crystal, space group, method, enthalpy of formation [eV per atom]
Mg1 Sn2 Y1, P4/mmm, r²SCAN+SOC, -0.52
C2 Sc1 Ta1, R-3m, LDA, -0.76
Ag1 Ge2 Zr1, P4/nmm, r²SCAN+D3(BJ)+SOC, -0.42
Ti2GaN, R3m, TM, -1.28